First-principles data

1. Sb₂Se₂Te, isolated sheet, in-plane εxx = εyy = +1.5%: r2SCAN meta-GGA avg. NN distance rNN 2.894 Å, height difference Δz between the highest and lowest atoms 7.039 Å, shortest Se–neighbor distance in the first coordination shell 2.826 Å, longest Se bond length in the first coordination shell 2.826 Å
2. TiLi₂O₃ (C2/c), -2.4% biaxial strain in (001), no Poisson relaxation: GGA-PBE avg. NN distance rNN 1.979 Å, shortest O–neighbor distance in the first coordination shell 1.964 Å, longest O bond length in the first coordination shell 2.255 Å
3. GeSnS₂Se₂, isolated sheet, fixed ZrSnS₂Se₂ cell: GGA-PBEsol avg. NN distance rNN 2.531 Å, height difference Δz between the highest and lowest atoms 3.055 Å, average nearest-neighbor distance at the 6-coordinate Ge site 2.545 Å
4. In₃PAsSb (Imm2), +1.5% biaxial strain in (100), no Poisson relaxation: GGA-PBE avg. NN distance rNN 2.706 Å, shortest Sb–neighbor distance in the first coordination shell 2.843 Å, longest Sb bond length in the first coordination shell 2.850 Å
5. PtSnS₄ (C2/m), +3% biaxial strain in (001), no Poisson relaxation: PBE+D3(BJ) avg. NN distance rNN 2.440 Å, shortest S–neighbor distance in the first coordination shell 2.400 Å, longest S bond length in the first coordination shell 2.598 Å
6. Al₃GaZn₂O₈ (Cm), +2.4% biaxial strain in (100), no Poisson relaxation: GGA-PBEsol avg. NN distance rNN 1.935 Å, shortest Ga–neighbor distance in the first coordination shell 1.856 Å, longest Ga bond length in the first coordination shell 2.031 Å
7. AuLuH₂F₂ (R3m): PBE+D3(BJ) (remark: doubtful) avg. NN distance rNN 2.014 Å
8. IrW₂NbO₈ (Cmmm), applied [100]–[010] shear of +2.25%: GGA-PBE avg. NN distance rNN 1.990 Å, shortest Nb–neighbor distance in the first coordination shell 2.044 Å, longest Nb bond length in the first coordination shell 2.053 Å
9. CoNiB₂ (P2₁/m), -1.5% [100] uniaxial strain, lateral dimensions fixed: GGA-PBEsol avg. NN distance rNN 1.923 Å, shortest Co–neighbor distance in the first coordination shell 2.060 Å, longest Co bond length in the first coordination shell 2.128 Å
10. MoHfS₄, isolated sheet: GGA-PBEsol avg. NN distance rNN 2.435 Å, height difference Δz between the highest and lowest atoms 3.154 Å, a 3.284 Å, b-axis lattice constant 5.813 Å, average nearest-neighbor distance at the 6-coordinate Hf site 2.518 Å
11. Pt3SSe5 (P3m1), +3% biaxial strain in the (0001) plane, other dimensions held: PBE+D3(BJ) avg. NN distance rNN 2.535 Å, shortest Pt–neighbor distance in the first coordination shell 2.487 Å, longest Pt bond length in the first coordination shell 2.552 Å
12. ZrCl₄ (P2/c), +2.4% biaxial strain in (010), no Poisson relaxation: PBE+D3(BJ) avg. NN distance rNN 2.401 Å, shortest Zr–neighbor distance in the first coordination shell 2.328 Å, longest Zr bond length in the first coordination shell 2.678 Å
13. Sn₂GeSi₇ (Cm), +2% biaxial strain in (010), no Poisson relaxation: GGA-PBE avg. NN distance rNN 2.458 Å, shortest Si–neighbor distance in the first coordination shell 2.411 Å, longest Si bond length in the first coordination shell 2.664 Å
14. Zn₃Mg₂S₅ (R3m), +3% biaxial strain in (0001), no Poisson relaxation: GGA-PBEsol avg. NN distance rNN 2.385 Å, shortest Mg–neighbor distance in the first coordination shell 2.444 Å, longest Mg bond length in the first coordination shell 2.485 Å
15. NaLiCrO4 (Cmcm), +6.75% shear strain between [001] and [100]: GGA-PBEsol avg. NN distance rNN 1.784 Å, shortest Li–neighbor distance in the first coordination shell 1.976 Å, longest Li bond length in the first coordination shell 2.055 Å
16. TiPbO₃ (Amm2), fixed PbZrO₃ cell: GGA-PBE avg. NN distance rNN 1.975 Å, average nearest-neighbor distance at the 6-coordinate Ti site 2.133 Å
17. InAuAsCl (Pmn2₁), fixed AuInPCl cell: PBE+D3(BJ) avg. NN distance rNN 2.484 Å, average nearest-neighbor distance at the 4-coordinate As site 2.614 Å
18. monoclinic InSe, +2.25% biaxial strain in (010), no Poisson relaxation: PBE+D3(BJ) avg. NN distance rNN 2.722 Å, shortest In–neighbor distance in the first coordination shell 2.722 Å, longest In bond length in the first coordination shell 2.860 Å
19. MoSSe (P6̄m2), -2.25% biaxial strain in (0001), no Poisson relaxation: PBE+D3(BJ) avg. NN distance rNN 2.449 Å, shortest S–neighbor distance in the first coordination shell 2.396 Å, longest S bond length in the first coordination shell 2.396 Å
20. body-centered tetragonal ZnO, -2.25% [100] uniaxial strain, lateral dimensions fixed: GGA-PBEsol avg. NN distance rNN 1.928 Å, shortest Zn–neighbor distance in the first coordination shell 1.928 Å, longest Zn bond length in the first coordination shell 2.002 Å
21. SnYb₃O (Pm3̄m), fixed Sr₃SnO cell: GGA-PBEsol avg. NN distance rNN 2.760 Å, average nearest-neighbor distance at the 2-coordinate Yb site 2.549 Å
22. FeB-type TiSi, -2.25% biaxial strain in (001), no Poisson relaxation: GGA-PBE avg. NN distance rNN 2.451 Å, shortest Si–neighbor distance in the first coordination shell 2.369 Å, longest Si bond length in the first coordination shell 2.736 Å
23. CuO, isolated sheet: GGA-PBE avg. NN distance rNN 1.951 Å, height difference Δz between the highest and lowest atoms 0.520 Å, a 3.867 Å, average nearest-neighbor distance at the 4-coordinate Cu site 1.951 Å
24. Zn₂SiMoO₇ (Cm), fixed Cd₂SiMoO₇ cell: GGA-PBEsol avg. NN distance rNN 1.782 Å, average nearest-neighbor distance at the 6-coordinate Zn site 2.326 Å